Calculated properties

We ran DFT (PBEsol) on the band of the Hf-O stretch of OH bonded to Hf (mixed with the bend of OH bonded to Hf; the 2nd highest in wavenumber of 3 such; one mode per cell) at the reacting site before the step Hf-O-H* + HfCl4 → Hf-O-HfCl3* + HCl (earlier: HfCl4 binds at O-H and loses Cl as HCl, then H2O replaces the grafted group's Cl with OH, releasing HCl (three times)) on hydroxylated (101) face of α-cristobalite SiO2 with 4.9 OH nm⁻² present as single silanols (1.6 nm² cell) and found that its average bond length for the stretching mode is 1.989 Å.
When the band of the Si-H stretch of SiH bonded to four Si (one mode per cell) at the reacting site after the step SiH3CH3(g) → SiH2CH3* + H* (at an adatom and the nearest rest atom (bare Si and bare Si)) on clean Si(111)-2×2 with adatoms (1.5 nm² cell) is calculated with rev-vdW-DF2 (remark: the product may have lower forms), the average bond length for the stretching mode is 1.512 Å.